DFT results

Within rev-vdW-DF2//r2SCAN+rVV10, the reaction O-H* + SiMe3(NMe2) → O-SiMe3* + HNMe2 (first ligand exchange) on Si(111), with one OH on each top Si atom (1.15 nm² cell) (remark: r2SCAN+rVV10 missed its lab check on barriers) is found to have an activation barrier (largest rise from a minimum to a saddle) of 0.50 eV, a transition-state energy (relative to the separated reactants) of -0.21 eV and a reverse barrier (largest rise from a minimum to a saddle) of 0.95 eV.